Calculated properties

CsAg3S2 (space group C2/m), (100) surface, 21.9 Å film
functional: GGA-PBEsol
ionization potential: 4.02 eV

tetragonal PtNiSi(100) surface (space group I$\bar{4}$m2, no. 119), 9.7 Å film
functional: GGA-PBEsol
work function: 5.13 eV

rhombohedral WSSe (space group R3m, no. 160), sheet, 4 layers
functional: PBE+D3(BJ)
cleavage energy: 0.67 J/m²

orthorhombic HfSnS$_4$ (space group Imma, no. 74), P incorporated on the S sublattice (next to 1 Hf and 2 Sn), 1 in 16
functional: HSE06@PBE
theoretical widest gap near the Fermi level: 0.891 eV
theoretical gap between filled and empty levels: 0.891 eV
net spin moment of the cell: 1 μB
largest spin moment on one atom: 0.256 μB

monoclinic Al$_4$P$_2$AsSb (space group Pm, no. 6)
functional: PET-OMAD-S (machine-learned potential)
volume: 23.0 Å³ per atom

Mo2S2SeTe, Fe substituting for Mo (next to 3 S, 2 Se and 1 Te) in a sheet, 12.5% Fe
functional: GGA-PBE
remark: doubtful
electron affinity: 3.95 eV

tetragonal SnTe$_2$ (space group I4$_1$/amd, no. 141), neutral interstitial Cu, 24-atom cell
functional: DFT-LDA
density of states within about 0.4 eV of the Fermi level: 0.635 states/eV per atom

Sn2STe (space group R-3m), (11-20) surface, 8.5 Å film
functional: WC
remark: doubtful: it includes the strain energy of another functional's geometry
surface energy: 0.28 J/m²

hexagonal MoWSe$_4$ (space group P$\bar{6}$m2, no. 187), neutral W vacancy, 24-atom cell, from the pure elements
functional: PBE+D3(BJ)
defect formation energy: 4.84 eV

monoclinic Al$_2$In$_2$GaP$_3$As$_2$ (space group Pm, no. 6)
functional: GGA-PBE
mean electron mass: 0.12 electron masses

AlB2-type TaB$_2$, W incorporated on the Ta sublattice, 1 in 8
functional: r²SCAN
substitution energy: 1.86 eV

monoclinic HfTi$_2$VO$_8$ (space group Pm, no. 6), neutral O vacancy (site 6 of 8), 24-atom cell, from the pure elements
functional: GGA-PBEsol
defect formation energy: 6.03 eV

monoclinic ReGe$_2$(100) surface (space group C2/m, no. 12), 8.0 Å film
functional: r²SCAN
mean distance to the nearest neighbour: 2.520 Å
distance between the film's outermost nuclei: 6.034 Å
shortest distance between two atoms: 2.464 Å

monoclinic ZrTiO$_4$(100) surface (space group C2/m, no. 12), 10.1 Å film
functional: revPBE
ionization potential: 5.52 eV

Cu3Al (space group Pmmn)
functional: GGA-PBE
lattice constant a: 4.243 Å
lattice constant b: 5.217 Å
lattice constant c: 4.531 Å
density: 7.207 g/cm³
mean distance to the nearest neighbour: 2.600 Å
shortest distance between two atoms: 2.598 Å

monoclinic HfZrP$_2$I$_2$ (space group Pm, no. 6)
functional: HSEsol
theoretical band gap: 2.08 eV